Calculations on MgHgSeTe (Pmn2<sub>1</sub>) with HSE06 yield a theoretical E<sub>gap</sub> of 1.04 eV.
Calculations on YSc2SnC (P4/mmm) with r²SCAN yield a mean density of states in a window of roughly ±0.2 eV centred on E<sub>F</sub> of 0.479 states/eV per atom, a G<sub>VRH</sub> of 78.69 GPa, an E<sub>VRH</sub> of 186.7 GPa, an elastic constant C<sub>11</sub> of 216.0 GPa, an elastic constant C<sub>12</sub> of 52.76 GPa and an elastic constant C<sub>13</sub> of 35.66 GPa.